First-principles data

formula, space group, system, method, remark, result
ZnS, #216, "O substituting for S at the S core of a 30° Shockley partial, Burgers vector 1/6⟨112⟩, line along ⟨110⟩, glide plane (111), core structure: glide set, unreconstructed, one defect per 15.2 Å of line", r²SCAN, this method missed its lab check in Si, binding energy to the dislocation (positive = attractive) at a Fermi level 0.99 eV above the VBM 0.73 eV; binding energy to the dislocation (positive = attractive) at a Fermi level 2.47 eV above the VBM 0.73 eV
diamond-cubic Ge, #227, "cobalt on a lattice site, at the measured lattice, charge -2, spin 3/2, about Td symmetry, nucleus: Co with 4 Ge at 2.35 to 2.36 Å, part of the defect and with the most spin", r²SCAN on HSE06 geometries, "transition-metal guests' couplings missed their lab check; the orbital term is left out, and may be large; in a test radical the isotropic part was over 25% off the all-electron value", isotropic hyperfine coupling constant of ⁵⁹Co -33.8 MHz; ⁵⁹Co dipolar hyperfine term A_dip (A_∥ = A_iso + 2A_dip) 0.00 MHz